DFT results

Compound, Space group, System, Functional, Remark, Principal ¹³⁷Ba hyperfine value (smallest in size) [MHz], Principal ¹³⁷Ba hyperfine value (middle in size) [MHz], Principal ¹³⁷Ba hyperfine value (largest in size) [MHz]
monoclinic HfO2, P21/c, "Ba on Hf's site next to interstitial Cu, charge 0, spin 1/2, about C1 symmetry, nucleus: Ba with 7 O at 2.35 to 2.62 Å, part of the defect, 3.13 Å from the atom with the most spin", HSE, the isotropic part lacks core polarization, -2.96, -3.55, -4.00